Crystal	Case	Functional	Remark	Charge state with the lowest formation energy at every Fermi level in the In<sub>0.5</sub>Ga<sub>0.5</sub>As gap [e]
near-interface H_i at the In<sub>0.5</sub>Ga<sub>0.5</sub>As(110)/Al<sub>2</sub>O<sub>3</sub> interface	8.0 Å into the In0.5Ga0.5As from interface 2, the lower (110) face of In0.5Ga0.5As against Al2O3, bonded to 1 As at charge +1, bonded to 1 Ga at charge -1	r²SCAN	one site in one model; shallow levels aren't counted	1